A Zn atom (bonded to 4 O at 1.96 to 2.10 Å) (the lower in coupling of 2 such) in non-crystalline In-Zn oxide of metal composition In:Zn = 1:3 (quenched sample no. 4, free of defects) was studied in HSE06 on r²SCAN geometries (remark: such values missed their lab check; a learned potential made the glass), where its C_Q(⁶⁷Zn) equals 16.4 MHz. A Zn atom (bonded to 4 O at 1.90 to 2.12 Å) in amorphous InGaZnO4 (cooled at 3 K/ps) (defect-free, quenched sample 7) was studied in r²SCAN with semicore states (remark: such values missed their lab check; a learned potential made the glass), where its C_Q(⁶⁷Zn) equals 24.3 MHz. A Zn atom (bonded to 4 O and 1 H; to 4 O without the defect; 1.77 Å from the defect) at interstitial H (charge -1; as H on metal; nearest metals Zn at 1.7 Å, Zn at 1.7 Å, Zn at 1.8 Å, In at 2.9 Å and Zn at 3.3 Å) in amorphous indium gallium zinc oxide with an atomic ratio of In:Ga:Zn = 5:1:6 was studied in HSE06 on r²SCAN geometries (remark: such values missed their lab check; a learned potential made the glass; usually not the lowest form at this charge; includes a lasting rearrangement of the glass), where its C_Q(⁶⁷Zn) equals 29.5 MHz. A Zn atom (bonded to 4 O at 1.83 to 2.30 Å) in amorphous indium gallium zinc oxide with an atomic ratio of In:Ga:Zn = 1:1:2 (quenched sample no. 6, free of defects) was studied in r2SCAN meta-GGA (remark: such values missed their lab check; a learned potential made the glass), where its C_Q(⁶⁷Zn) equals 42.0 MHz and its electric field gradient asymmetry parameter equals 0.51. Within HSE06 on r²SCAN geometries, a Zn atom (bonded to 4 O; 3.40 Å from the defect) at an O vacancy holding one H (charge +1; as H on metal; the missing O was bonded to 1 Ga and 3 Zn; nearest metals Zn at 1.5 Å, Zn at 2.1 Å, Zn at 2.1 Å, Ga at 2.4 Å and Zn at 3.4 Å) in non-crystalline Ga-Zn oxide of metal composition Ga:Zn = 1:5 (remark: such values missed their lab check; a learned potential made the glass) is found to have a C_Q(⁶⁷Zn) of 25.6 MHz. Within r2SCAN meta-GGA, a Zn atom (bonded to 5 O at 1.99 to 2.26 Å) in amorphous In-Ga-Zn oxide (In:Ga:Zn = 2:1:2) (defect-free, quenched sample 3) (remark: such values missed their lab check; a learned potential made the glass) is found to have a C_Q(⁶⁷Zn) of 6.7 MHz and an electric field gradient asymmetry parameter of 0.77. Within r²SCAN with semicore states, a Zn atom (bonded to 5 O at 2.00 to 2.12 Å) in amorphous In-Ga-Zn oxide (In:Ga:Zn = 1:3:2) (defect-free, quenched sample 4) (remark: such values missed their lab check; a learned potential made the glass) is found to have a C_Q(⁶⁷Zn) of -15.5 MHz. Within r2SCAN meta-GGA, a Zn atom (bonded to 5 O; 3.73 Å from the defect) at an O vacancy holding one H (charge +1; as H on metal; the missing O was bonded to 2 In and 1 Zn; nearest metals In at 2.0 Å, Zn at 2.1 Å, In at 2.1 Å, Ga at 3.5 Å and In at 3.5 Å) in amorphous In-Ga-Zn oxide (In:Ga:Zn = 4:2:3) (remark: such values missed their lab check; a learned potential made the glass) is found to have a C_Q(⁶⁷Zn) of 20.9 MHz and an electric field gradient asymmetry parameter of 0.14. A Zn atom (bonded to 4 O at 1.91 to 2.02 Å) in amorphous In-Ga-Zn oxide (In:Ga:Zn = 1:3:6) (defect-free, quenched sample 2) was studied in HSE06 on r²SCAN geometries (remark: such values missed their lab check; a learned potential made the glass), where its C_Q(⁶⁷Zn) equals -20.5 MHz. A Zn atom (bonded to 4 O at 1.92 to 2.05 Å) in amorphous indium gallium zinc oxide with an atomic ratio of In:Ga:Zn = 2:1:3 (quenched sample no. 1, free of defects) was studied in r²SCAN with semicore states (remark: such values missed their lab check; a learned potential made the glass), where its C_Q(⁶⁷Zn) equals 21.9 MHz. Within r2SCAN meta-GGA, a Zn atom (bonded to 4 O; 3.87 Å from the defect) at an O vacancy (charge +2; the missing O was bonded to 1 In, 1 Ga and 2 Zn; nearest metals Ga at 2.0 Å, Zn at 2.1 Å, Zn at 2.6 Å, In at 2.7 Å and Zn at 3.2 Å) in amorphous In-Ga-Zn oxide (In:Ga:Zn = 1:1:4) (remark: such values missed their lab check; a learned potential made the glass; includes a lasting rearrangement of the glass) is found to have a C_Q(⁶⁷Zn) of -15.3 MHz and an electric field gradient asymmetry parameter of 0.69. Within LAK on r²SCAN geometries, a Zn atom (bonded to 5 O at 2.00 to 2.33 Å) in non-crystalline In-Zn oxide of metal composition In:Zn = 1:2 (quenched sample no. 1, free of defects) (remark: such values missed their lab check; a learned potential made the glass) is found to have a C_Q(⁶⁷Zn) of 22.7 MHz. Within r2SCAN meta-GGA, a Zn atom (bonded to 5 O at 2.03 to 2.15 Å) in amorphous indium gallium zinc oxide with an atomic ratio of In:Ga:Zn = 3:1:1 (quenched sample no. 1, free of defects) (remark: such values missed their lab check; a learned potential made the glass) is found to have a C_Q(⁶⁷Zn) of 18.2 MHz and an electric field gradient asymmetry parameter of 0.17.